Calculated properties

Task: estimate the r2SCAN molecular dynamics result for the recoil ejection of Cl from the surface of Si(100)-(2×1), with one H on each dimer atom, then modified (H replaced by Cl: 3.4 per nm²) (kick along the outward normal to the Cl atom, which has 1 Cl-Si bond to the surface and is outermost, 1.18 nm² cell at 0 K, one trajectory after a recoil of 5.028 eV).
Answer: gain in potential energy (at 10.18 fs) 0.93 eV, gain in potential energy (at 22.56 fs) 2.11 eV, gain in potential energy (at 37.96 fs) 3.13 eV, gain in potential energy (at 55.56 fs) 3.82 eV and gain in potential energy (at 79.76 fs) 4.12 eV